First-principles data

With r2SCAN, we obtain for Mg<sub>Si</sub>-Cu<sub>i</sub> in low quartz (silicon dioxide) (net charge -1 e) (remark: such values missed their lab check) an initial-state Si 2p binding-energy shift from the perfect crystal (one atom 4.2 Å from the defect's centre) of -0.08 eV.
With r2SCAN, we obtain for S<sub>C</sub>-N<sub>i</sub> in 4H-carborundum (4H, q = -1, C site (4 × Si at 1.88–1.90 Å)) (remark: such values missed their lab check; the frozen core may make Si's shifts 10 to 20% too large) an initial-state Si 2p binding-energy shift from the perfect crystal (mean over 2 atoms 1.7 Å from the defect's centre) of -0.30 eV, an initial-state Si 2p binding-energy shift from the perfect crystal (one atom 2.7 Å from the defect's centre, the lower in value of 2 sorts there) of -0.74 eV, an initial-state Si 2p binding-energy shift from the perfect crystal (one atom 2.7 Å from the defect's centre, the higher in value of 2 sorts there) of -0.67 eV, an initial-state Si 2p binding-energy shift from the perfect crystal (one atom 2.8 Å from the defect's centre) of 0.22 eV and an initial-state Si 2p binding-energy shift from the perfect crystal (one atom 2.9 Å from the defect's centre) of 0.18 eV.